Computed values

* cubic Nb₄SnSe₈ (F4̄3m, no. 216): GGA-PBEsol (remark: without LO-TO splitting) highest zone-center phonon 293 cm⁻¹
* tetragonal Mg₅Pd (P4/mmm, no. 123): SevenNet-0 (machine-learned potential) (remark: without LO-TO splitting) highest zone-center phonon 249 cm⁻¹
* tetragonal ZrPdIn₂ (P4/mmm, no. 123): GGA-PBEsol (remark: without LO-TO splitting) highest zone-center phonon 182 cm⁻¹
* hexagonal CsRbLa₂O₄ (P6̄m2, no. 187): SevenNet-l3i5 (machine-learned potential) (remark: without LO-TO splitting) highest zone-center phonon 395 cm⁻¹
* orthorhombic Ti₃Pt₂NiGe₃ (Imm2, no. 44): GGA-PBEsol (remark: without LO-TO splitting) highest zone-center phonon 309 cm⁻¹
* CaSc4Ni5 (P4/mmm): GGA-PBEsol (remark: without LO-TO splitting) highest zone-center phonon 303 cm⁻¹
* monoclinic YBiO₄ (C2/c, no. 15): MACE-MPA-0+D3(BJ) (machine-learned potential) (remark: without LO-TO splitting) highest zone-center phonon 566 cm⁻¹
* monoclinic Ca₂HfPbO₆ (P2₁/c, no. 14): MACE-MPA-0 (machine-learned potential) (remark: without LO-TO splitting) highest zone-center phonon 701 cm⁻¹